First-principles data

Crystal  Symmetry  System  observed  Theory  Result
RhPd4  R-3m  (10-11) surface, 4.7 Å film  -  DFT-PBEsol  calculated electronic band gap 0.00 eV
Ta3As  I-4  -  -  DFT (r2SCAN)  E_form -0.38 eV/atom
tetragonal Ga₁₀NiCoSc₂  P4/mmm  neutral Va_{Ga} defect (next to 8 Ga and 4 Sc), 28-atom cell  -  DFT (LDA)  density of states within about 0.4 eV of the Fermi energy 0.360 states/eV per atom
monoclinic Ba₂Ge₂AsP₃  C2  -  -  DFT (r2SCAN)  incompressibility 49 GPa
chalcopyrite GaCuTe₂  -  Sc_{Ga} defect, 1 in 8  undoped GaCuTe2 (chalcopyrite, I-42d): band gap = 1.23 eV  DFT (r2SCAN)  calculated widest DOS gap near the Fermi level EF 0.839 eV; calculated energy of the lowest unoccupied state relative to the highest occupied state 0.839 eV
orthorhombic BiSeO₃Cl  P2₁2₁2₁  -  -  SOGGA11-X  calculated widest DOS gap near the Fermi level EF 6.639 eV; calculated energy of the lowest unoccupied state relative to the highest occupied state 6.639 eV
cubic ZrCdF₆  Fm3̄m  (001) surface plane, 12.7 Å film  -  HSEsol  calculated electronic band gap 7.49 eV
tetragonal GaIn₆YN₈  P4̄2m  neutral Y_{In} defect (site 2 of 3), 32-atom cell, from the pure elements  -  DFT (r2SCAN)  formation energy E_f -2.88 eV
monoclinic CoTa₅  C2/m  (100) surface plane, 9.6 Å film  -  DFT (r2SCAN)  magnetization M 0.39 μB/atom
Pt5Cu7  C2/m  (010) surface, 8.1 Å film  -  MEAM (force field)  surface energy γ 1.66 J/m^2
tetragonal Al₂NiPt  I4̄m2  neutral Va_{Ni} defect, 36-atom cell  -  hybrid DFT (HSE06)  density of states within about 0.4 eV of the Fermi energy 0.191 states/eV per atom
Ir8Pt  I4/mmm  neutral Ir vacancy (next to 11 Ir and 1 Pt), 27-atom cell  -  HSEsol  density of states within about 0.4 eV of the Fermi energy 0.743 states/eV per atom